low-cristobalite SiO2(101) (single-silanol coverage: 4.9 nm⁻²), band of the C-H stretch of CH2 bonded to C and N (the 3rd highest in wavenumber of 3 such; 2 modes per cell) at the reacting site after the step O-H* + SiMe3(NC4H8) → O-SiMe2(NC4H8)* + CH4, computational cell 1.6 nm² in area / r2SCAN+rVV10 (remark: not checked against measurements; the product may have lower forms) / out-of-plane IR intensity per cell: 37 km/mol
NiSi2 (nickel disilicide) [Fm-3m, #225], bound H–vacancy pair, with the vacancy on the Si site,, H with 1 Ni and 1 Si neighbors / r²SCAN / ħω_min of the three H normal modes (frozen host): 72 meV / ħω_2 of H in the frozen host (ω_1 ≤ ω_2 ≤ ω_3): 122 meV / ħω_max of the three H modes (fixed host): 187 meV